Simulation summary

the gas-phase ion-pair formation e⁻ + MgH(OMe) → MgH⁺ + OCH3⁻ + e⁻ | ωB97M-V//ωB97X-D3(BJ) (remark: not checked against measurements) | thermochemical threshold Eth(0 K): 9.55 eV
dipolar dissociation (DD) channel e⁻ + SbF2Cl → Cl⁻ + [SbF2]⁺ + e⁻ (gas phase) | r2SCAN-D4//ωB97X-D3(BJ) (remark: not checked against measurements) | thermochemical threshold Eth(0 K): 8.80 eV
gas-phase dissociative electron attachment e⁻ + BEt → B⁻ + C2H5 | ωB97M-V//ωB97X-D3(BJ) (remark: not checked against measurements) | thermochemical threshold Eth(0 K): 3.51 eV
gas-phase dissociative electron attachment e⁻ + SnMe3Br → SnMe3⁻ + Br | PBE0-D3(BJ)//ωB97X-D3(BJ) (remark: not checked against measurements) | thermochemical threshold Eth(0 K): 2.23 eV
gas-phase ion-pair formation e⁻ + MeSH → SMe⁺ + H⁻ + e⁻, parent molecule: methanethiol | PBE0-D3(BJ)//ωB97X-D3(BJ) (remark: not checked against measurements) | thermochemical threshold Eth(0 K): 12.07 eV
gas-phase ion-pair formation e⁻ + IrMe(CO)3 → Ir(CO)3⁻ + CH3⁺ + e⁻ | ωB97M-V//ωB97X-D3(BJ) (remark: not checked against measurements) | thermochemical threshold Eth(0 K): 10.16 eV
reaction Ge(O)H(g) + e⁻ → GeH⁻(g) + O(g) | B2GP-PLYP-D3(BJ)//ωB97X-D3(BJ) (remark: not checked against measurements) | thermochemical threshold Eth(0 K): 3.38 eV
gas-phase electron–SiF2Br collision process yielding the SiF2⁺ fragment ion, a neutral Br atom and 2 free electrons | PBE0-D3(BJ)//ωB97X-D3(BJ) (remark: not checked against measurements) | thermochemical threshold Eth(0 K): 12.73 eV
ion-pair process e⁻ + RuCl2(CO)4 → [RuCl2(CO)3]⁻ + [CO]⁺ + e⁻ (gas phase) | ωB97M-V//ωB97X-D3(BJ) (remark: not checked against measurements) | thermochemical threshold Eth(0 K): 12.65 eV
the gas-phase dissociative electron attachment e⁻ + PdCpF → PdF + Cp⁻ | ωB97M-V//ωB97X-D3(BJ) (remark: not checked against measurements; a ground state's spin is unsure) | thermochemical threshold Eth(0 K): 0.27 eV
dipolar dissociation (DD) channel e⁻ + SnH2 → H⁻ + [SnH]⁺ + e⁻ (gas phase) | PBE0-D3(BJ)//ωB97X-D3(BJ) (remark: not checked against measurements) | thermochemical threshold Eth(0 K): 9.26 eV
reaction WHF5(g) + e⁻ → WHF4⁻(g) + F(g) | PBE0-D3(BJ)//ωB97X-D3(BJ) (remark: not checked against measurements) | thermochemical threshold Eth(0 K): 2.05 eV
the gas-phase dissociative ionization e⁻ + InH2(tBu) → InH2⁺ + tBu + 2 e⁻ | B2GP-PLYP-D3(BJ)//ωB97X-D3(BJ) (remark: not checked against measurements) | thermochemical threshold Eth(0 K): 8.89 eV
reaction GeH2(OH)(g) + e⁻ → GeH(OH)⁻(g) + H(g) | PBE0-D3(BJ)//ωB97X-D3(BJ) (remark: not checked against measurements) | thermochemical threshold Eth(0 K): 1.18 eV
gas-phase dissociative ionization e⁻ + nBuNH2 → CH3CH2CH2CH2NH + H⁺ + 2 e⁻, parent molecule: butylamine | r2SCAN-D4//ωB97X-D3(BJ) | thermochemical threshold Eth(0 K): 17.57 eV
gas-phase dissociative ionization e⁻ + CoCl2(py) → CoCl(py) + Cl⁺ + 2 e⁻, py: pyridine | r2SCAN-D4//ωB97X-D3(BJ) (remark: not checked against measurements) | thermochemical threshold Eth(0 K): 16.73 eV
gas-phase ion-pair formation e⁻ + GaF3(py) → GaF2(py)⁺ + F⁻ + e⁻, py: pyridine | PBE0-D3(BJ)//ωB97X-D3(BJ) (remark: not checked against measurements) | thermochemical threshold Eth(0 K): 8.67 eV
IrF4 + O⁻ channel of DEA to gaseous IrOF4 | ωB97M-V//ωB97X-D3(BJ) (remark: not checked against measurements; unsure, as CCSD(T) disagrees) | thermochemical threshold Eth(0 K): 0.97 eV
gas-phase dissociative electron attachment e⁻ + i-Si4H10 → Si(SiH3)3 + H⁻ | PBE0-D3(BJ)//ωB97X-D3(BJ) (remark: not checked against measurements) | thermochemical threshold Eth(0 K): 2.81 eV
the gas-phase dissociative ionization e⁻ + NiH(dmap) → NiH⁺ + dmap + 2 e⁻, dmap: 1-dimethylamino-2-propoxo | B2GP-PLYP-D3(BJ)//ωB97X-D3(BJ) (remark: not checked against measurements) | thermochemical threshold Eth(0 K): 12.37 eV
the gas-phase dissociative electron attachment e⁻ + GeMe(OMe)3 → GeMe(OMe)2⁻ + OCH3 | r2SCAN-D4//ωB97X-D3(BJ) (remark: not checked against measurements) | thermochemical threshold Eth(0 K): 1.76 eV
the gas-phase dissociative electron attachment e⁻ + EtC≡CEt → CH3CH2CCCH2CH2⁻ + H, parent molecule: 3-hexyne | CCSD(T)//ωB97X-D3(BJ) (remark: not checked against measurements) | thermochemical threshold Eth(0 K): 4.14 eV
gas-phase dissociative ionization e⁻ + TeH(iPr) → TeH + iPr⁺ + 2 e⁻ | r2SCAN-D4//ωB97X-D3(BJ) (remark: not checked against measurements) | thermochemical threshold Eth(0 K): 9.25 eV
gas-phase electron–AsOF collision process yielding the AsF⁺ fragment ion, a neutral O atom and 2 free electrons | CCSD(T)//ωB97X-D3(BJ) (remark: not checked against measurements) | thermochemical threshold Eth(0 K): 14.90 eV